First-principles data

When Ge vacancy in Mg2Ge3O8 [C2/m] (site 2a at 0 0 0) is calculated with r2SCAN with HSE06 band edges, the (-4/-3) level relative to the valence band maximum is 3.87 eV and the (-4/-3) level's depth below the conduction band minimum is 1.45 eV.
When a Sr-for-Rb substitution (SrRb) in RbHSO₄ [Pc] (on the 2a site, fractional coordinates 0.25, 0.42, 0.33) is calculated with r2SCAN with HSE06 band edges (remark: further charges may be stable), the (0/+1) level relative to the valence band maximum is 4.24 eV and the (0/+1) level's depth below the conduction band minimum is 3.13 eV.
We ran r2SCAN with HSE06 band edges on a vacancy on the Cu sublattice (VCu) in 3R-CuAlO₂ and found that its (-1/0) level relative to the valence band maximum is 0.14 eV and its (-1/0) level's depth below the conduction band minimum is 3.34 eV.
We ran r2SCAN+rVV10 with HSE06 band edges on Ge on In's site in CuInGeSe4 [I-4] and found that its (0/+1) level relative to the valence band maximum is 1.22 eV, its (0/+1) level's depth below the conduction band minimum is 0.52 eV, its (-1/0) level relative to the valence band maximum is 1.40 eV and its (-1/0) level's depth below the conduction band minimum is 0.34 eV.